DFT results

amorphous In-Ga-Zn-O (In:Ga:Zn = 3:2:1), O atom (bonded to 3 In and 1 Zn; 2.86 Å from the defect) at an O vacancy holding one H (charge +1; as H on metal; the missing O was bonded to 2 In, 1 Ga and 1 Zn; nearest metals In at 2.0 Å, In at 2.1 Å, Ga at 2.7 Å, Zn at 2.9 Å and Zn at 3.0 Å) / LAK on r2SCAN geometries (remark: such values missed their lab check; a learned potential made the glass; the sign means little, as η is near 1) / quadrupole coupling C_Q of ¹⁷O 2.78 MHz